First-principles data

Compound & Space group & Case & Method & Remark & Formation energy E_f [eV] \\
\hline
CdSnGe2O7 & Imma, #74 & neutral vacancy on the O sublattice (V_O) (site 1 of 4), pure-element reservoirs, 44-atom supercell & MS0 & doubtful: it includes the strain energy of another functional's geometry & 3.56 \\
RaSrBr4 & R-3m, #166 & neutral Sr self-interstitial (Sr_i), pure-element reservoirs, 24-atom supercell & HSE06 & doubtful: it includes the strain energy of another functional's geometry & 2.36 \\
Fr2ZnTe2 & C2/c, #15 & neutral H in an interstitial position (H_i), pure-element reservoirs, 30-atom supercell & LDA & doubtful: it includes the strain energy of another functional's geometry & 1.80 \\
TaTe5 & Cmcm, #63 & neutral Ta on the Te site (Ta_Te) (2-fold site), in the tantalum-rich limit, using a cell of 36 atoms & rVV10 & doubtful & 1.54 \\
Hf2InN & R3m & neutral Hf vacancy (site 2 of 2), 28-atom cell, from the pure elements & PBEsol & - & 2.76 \\
ZrAgZn2 & P4/mmm, #123 & neutral Zn on the Zr site (Zn_Zr), pure-element reservoirs, 32-atom supercell & PBEsol & - & 0.70 \\
Sn8Ge7Si & P3m1 & neutral Si-on-Ge antisite (site 6 of 7), 48-atom cell, from the pure elements & r2SCAN & - & 0.23 \\
HfZrAuAg & P4mm & neutral Zr-on-Hf antisite, 32-atom cell, from the pure elements & r2SCAN & - & -0.03 \\
TiMo3S6Se2 & Pmm2, #25 & neutral vacancy on the Mo sublattice (V_Mo) (next to 6 S), pure-element reservoirs, 24-atom supercell & r2SCAN+D3(BJ) & doubtful: the cell, or its vacuum, may be too small for this result & 4.61 \\
FePd2Ni5 & Pbam, #55 & neutral vacancy on the Fe sublattice (V_Fe), pure-element reservoirs, 32-atom supercell & HSE06 & doubtful: it includes the strain energy of another functional's geometry & 1.05 \\
KNaWO2F4 & P4/nmm, #129 & neutral W on the Na site (W_Na), pure-element reservoirs, 36-atom supercell & HSE06 & doubtful: it includes the strain energy of another functional's geometry & 3.41 \\
BaRuRhP2 & I-4m2 & neutral B interstitial, 25-atom cell, from the pure elements & PET-OMAD-S (machine-learned potential) & - & 1.22 \\
elpasolite-type K2LiFeF6 & Fm-3m & neutral Li-on-Fe antisite, 40-atom cell, from the pure elements & PBEsol & - & 1.88 \\
Au2Cu4Sn5Bi & P3m1 & neutral Cu vacancy (next to 3 Bi, 2 Cu and 3 Sn), 36-atom cell, from the pure elements & PBEsol & - & 0.18 \\
Cd3Zn5Se8 & Pmm2, #25 & neutral Cd on the Zn site (Cd_Zn) (site 1 of 5), pure-element reservoirs, 32-atom supercell & HSE06 & doubtful: it includes the strain energy of another functional's geometry & 0.31 \\
Sn3GeSi2 & I-4m2, #119 & neutral Sn self-interstitial (Sn_i), pure-element reservoirs, 30-atom supercell & r2SCAN & - & 3.36 \\
VPd9Zn2 & P4/mmm, #123 & neutral vacancy on the Pd sublattice (v_Pd) (site 3 of 4), pure-element reservoirs, 48-atom supercell & r2SCAN & - & 1.36 \\
Ba4SeTe3 & Pmmm, #47 & neutral vacancy on the Ba sublattice (V_Ba) (site 3 of 3), pure-element reservoirs, 32-atom supercell & PET-OMat-S (machine-learned potential) & - & 5.58 \\
Pd5AuIn3 & P6_3/mcm, #193 & neutral vacancy on the Au sublattice (V_Au), pure-element reservoirs, 36-atom supercell & AM05 & doubtful: it includes the strain energy of another functional's geometry & 1.19 \\
ScTaO4 & P2/m, #10 & neutral vacancy on the Sc sublattice (V_Sc), pure-element reservoirs, 24-atom supercell & LDA & doubtful: it includes the strain energy of another functional's geometry & 14.06 \\
Cd2HgZn2S5 & Cm, #8 & neutral vacancy on the Zn sublattice (V_Zn) (site 2 of 2), pure-element reservoirs, 30-atom supercell & PBEsol & doubtful & 3.95 \\
Sr2InSn & Fm-3m, #225 & neutral In on the Sn site (In_Sn), pure-element reservoirs, 32-atom supercell & HSE06 & doubtful: it includes the strain energy of another functional's geometry & 0.21 \\
CsNaPtAs2 & C2/c, #15 & neutral vacancy on the Na sublattice (V_Na), pure-element reservoirs, 30-atom supercell & r2SCAN+D3(BJ)-ATM & doubtful: it includes the strain energy of another functional's geometry & 1.55 \\
La6SnP2Se3 & P-1, #2 & neutral vacancy on the P sublattice (V_P), pure-element reservoirs, 36-atom supercell & MACE-MPA-0 (machine-learned potential) & - & 3.98 \\